Computed values

| Compound | Space group | Theory | Principal component of the electric field gradient at the platinum site [×10²¹ V/m²] | Pt-site field-gradient asymmetry parameter |
|---|---|---|---|---|
| orthorhombic Pt-Zn-Al compound PtZn2Al | No. 59 | r2SCAN | -3.87 | 0.11 |